Calculated properties

| Compound | Space group | Method | Remark | Result |
|---|---|---|---|---|
| Zr3NiCu2Al3 | P-62m | r2SCAN | - | 11 component of the elastic stiffness tensor in Voigt notation 225 GPa; 12 component of the elastic stiffness tensor in Voigt notation 81.1 GPa; 13 component of the elastic stiffness tensor in Voigt notation 107 GPa; 33 component of the elastic stiffness tensor in Voigt notation 192 GPa; 44 component of the elastic stiffness tensor in Voigt notation 113 GPa |
| Ca$_2$NiIrO$_6$ | C2/m | r2SCAN+U | - | 46 component of the elastic stiffness tensor in Voigt notation -11.2 GPa |
| Zr$_3$CoIr$_2$Al$_3$ | P$\bar{6}$2m | r2SCAN | - | 11 component of the elastic stiffness tensor in Voigt notation 250 GPa; 12 component of the elastic stiffness tensor in Voigt notation 107 GPa; 13 component of the elastic stiffness tensor in Voigt notation 149 GPa; 33 component of the elastic stiffness tensor in Voigt notation 189 GPa; 44 component of the elastic stiffness tensor in Voigt notation 97.4 GPa |
| La$_6$PSe$_2$S$_3$ | C2/m | r2SCAN+rVV10 | - | 44 component of the elastic stiffness tensor in Voigt notation 84.5 GPa; 55 component of the elastic stiffness tensor in Voigt notation 35.1 GPa; 66 component of the elastic stiffness tensor in Voigt notation 29.1 GPa; 15 component of the elastic stiffness tensor in Voigt notation 24.8 GPa; 25 component of the elastic stiffness tensor in Voigt notation -13.5 GPa; 35 component of the elastic stiffness tensor in Voigt notation -11.6 GPa |
| ScPtIn$_2$ | Cmcm | r2SCAN | - | 44 component of the elastic stiffness tensor in Voigt notation 52.5 GPa; 55 component of the elastic stiffness tensor in Voigt notation 70.2 GPa; 66 component of the elastic stiffness tensor in Voigt notation 32.4 GPa |
| Ba$_3$SrNb$_2$O$_9$ | P$\bar{3}$m1 | r2SCAN | - | 11 component of the elastic stiffness tensor in Voigt notation 204 GPa; 12 component of the elastic stiffness tensor in Voigt notation 71.3 GPa; 13 component of the elastic stiffness tensor in Voigt notation 66.1 GPa; 33 component of the elastic stiffness tensor in Voigt notation 107 GPa; 44 component of the elastic stiffness tensor in Voigt notation 60.6 GPa; 14 component of the elastic stiffness tensor in Voigt notation -7.2 GPa |
| Pr$_2$NCl$_3$ | Ibam | r2SCAN | elastically unstable | 44 component of the elastic stiffness tensor in Voigt notation -4.3 GPa; 55 component of the elastic stiffness tensor in Voigt notation 6.4 GPa; 66 component of the elastic stiffness tensor in Voigt notation 33.9 GPa |
| Sc2NiSi | P21/m | r2SCAN | - | 11 component of the elastic stiffness tensor in Voigt notation 185 GPa; 12 component of the elastic stiffness tensor in Voigt notation 72.5 GPa; 13 component of the elastic stiffness tensor in Voigt notation 51.0 GPa; 22 component of the elastic stiffness tensor in Voigt notation 181 GPa; 23 component of the elastic stiffness tensor in Voigt notation 90.5 GPa; 33 component of the elastic stiffness tensor in Voigt notation 131 GPa |
| Ba6Bi2SbAs | P21/c | r2SCAN+rVV10 | - | 44 component of the elastic stiffness tensor in Voigt notation 11.0 GPa; 55 component of the elastic stiffness tensor in Voigt notation 6.6 GPa; 66 component of the elastic stiffness tensor in Voigt notation 13.2 GPa; 15 component of the elastic stiffness tensor in Voigt notation -0.3 GPa; 25 component of the elastic stiffness tensor in Voigt notation -1.2 GPa; 35 component of the elastic stiffness tensor in Voigt notation 1.1 GPa |
| Rb$_2$CuCr$_4$O$_{14}$·2H$_2$O | P$\bar{1}$ | r2SCAN | - | 45 component of the elastic stiffness tensor in Voigt notation 1.3 GPa; 46 component of the elastic stiffness tensor in Voigt notation -2.2 GPa; 56 component of the elastic stiffness tensor in Voigt notation -2.4 GPa |
| ScZrInAl | P4mm | r2SCAN | - | 11 component of the elastic stiffness tensor in Voigt notation 121 GPa; 12 component of the elastic stiffness tensor in Voigt notation 69.7 GPa; 13 component of the elastic stiffness tensor in Voigt notation 70.1 GPa; 33 component of the elastic stiffness tensor in Voigt notation 137 GPa; 44 component of the elastic stiffness tensor in Voigt notation 74.5 GPa; 66 component of the elastic stiffness tensor in Voigt notation 41.3 GPa |
| C$_7$H$_8$BrCuNO | P$\bar{1}$ | r2SCAN+rVV10 | - | 45 component of the elastic stiffness tensor in Voigt notation -1.1 GPa; 46 component of the elastic stiffness tensor in Voigt notation 0.3 GPa; 56 component of the elastic stiffness tensor in Voigt notation -0.1 GPa |
| ZrTiIr | Imma | r2SCAN | - | 44 component of the elastic stiffness tensor in Voigt notation 81.9 GPa; 55 component of the elastic stiffness tensor in Voigt notation 89.9 GPa; 66 component of the elastic stiffness tensor in Voigt notation 77.5 GPa |
| AgFe$_2$Mo$_3$O$_{12}$ | P$\bar{1}$ | r2SCAN+U | - | 45 component of the elastic stiffness tensor in Voigt notation -0.5 GPa; 46 component of the elastic stiffness tensor in Voigt notation -0.8 GPa; 56 component of the elastic stiffness tensor in Voigt notation 2.1 GPa |
| YAgO$_3$ | Pbcm | r2SCAN | - | 11 component of the elastic stiffness tensor in Voigt notation 174 GPa; 12 component of the elastic stiffness tensor in Voigt notation 96.1 GPa; 13 component of the elastic stiffness tensor in Voigt notation 85.7 GPa; 22 component of the elastic stiffness tensor in Voigt notation 137 GPa; 23 component of the elastic stiffness tensor in Voigt notation 64.7 GPa; 33 component of the elastic stiffness tensor in Voigt notation 334 GPa |
| SrCaLaBiO$_6$ | Pc | r2SCAN | - | 44 component of the elastic stiffness tensor in Voigt notation 65.0 GPa; 55 component of the elastic stiffness tensor in Voigt notation 53.7 GPa; 66 component of the elastic stiffness tensor in Voigt notation 58.0 GPa; 15 component of the elastic stiffness tensor in Voigt notation 0.2 GPa; 25 component of the elastic stiffness tensor in Voigt notation 8.0 GPa; 35 component of the elastic stiffness tensor in Voigt notation -10.6 GPa |
| C$_{10}$H$_{10}$Br$_2$O$_2$ | Cc | r2SCAN+rVV10 | - | 44 component of the elastic stiffness tensor in Voigt notation 2.4 GPa; 55 component of the elastic stiffness tensor in Voigt notation 6.6 GPa; 66 component of the elastic stiffness tensor in Voigt notation 8.5 GPa; 15 component of the elastic stiffness tensor in Voigt notation -3.6 GPa; 25 component of the elastic stiffness tensor in Voigt notation -1.4 GPa; 35 component of the elastic stiffness tensor in Voigt notation -4.2 GPa |
| K2CeSi6O15 | C2/c | r2SCAN | - | 44 component of the elastic stiffness tensor in Voigt notation 4.7 GPa; 55 component of the elastic stiffness tensor in Voigt notation 30.6 GPa; 66 component of the elastic stiffness tensor in Voigt notation 33.1 GPa; 15 component of the elastic stiffness tensor in Voigt notation 0.8 GPa; 25 component of the elastic stiffness tensor in Voigt notation 7.6 GPa; 35 component of the elastic stiffness tensor in Voigt notation -2.6 GPa |
| Mg$_3$Ga$_4$Al$_2$ | C2/m | r2SCAN | - | 46 component of the elastic stiffness tensor in Voigt notation -6.3 GPa |
| Rb$_2$KAlF$_6$ | Fm$\bar{3}$m | r2SCAN | - | 11 component of the elastic stiffness tensor in Voigt notation 95.5 GPa; 12 component of the elastic stiffness tensor in Voigt notation 20.0 GPa; 44 component of the elastic stiffness tensor in Voigt notation 14.8 GPa |
| Zr8Co2N | C2/m | r2SCAN | - | 44 component of the elastic stiffness tensor in Voigt notation 48.5 GPa; 55 component of the elastic stiffness tensor in Voigt notation 52.3 GPa; 66 component of the elastic stiffness tensor in Voigt notation 55.4 GPa; 15 component of the elastic stiffness tensor in Voigt notation -5.0 GPa; 25 component of the elastic stiffness tensor in Voigt notation -18.8 GPa; 35 component of the elastic stiffness tensor in Voigt notation 7.7 GPa |
| LaAuOTe | Cmme | r2SCAN | - | 44 component of the elastic stiffness tensor in Voigt notation 17.2 GPa; 55 component of the elastic stiffness tensor in Voigt notation 46.0 GPa; 66 component of the elastic stiffness tensor in Voigt notation 35.0 GPa |
| Cu$_2$Ag$_2$Zn$_3$ | C2/m | r2SCAN | - | 11 component of the elastic stiffness tensor in Voigt notation 168 GPa; 12 component of the elastic stiffness tensor in Voigt notation 104 GPa; 13 component of the elastic stiffness tensor in Voigt notation 81.3 GPa; 22 component of the elastic stiffness tensor in Voigt notation 138 GPa; 23 component of the elastic stiffness tensor in Voigt notation 117 GPa; 33 component of the elastic stiffness tensor in Voigt notation 153 GPa |
| Ba$_3$(BO$_3$)Br$_3$ | P$\bar{1}$ | r2SCAN+rVV10 | - | 45 component of the elastic stiffness tensor in Voigt notation -0.5 GPa; 46 component of the elastic stiffness tensor in Voigt notation 1.9 GPa; 56 component of the elastic stiffness tensor in Voigt notation -3.7 GPa |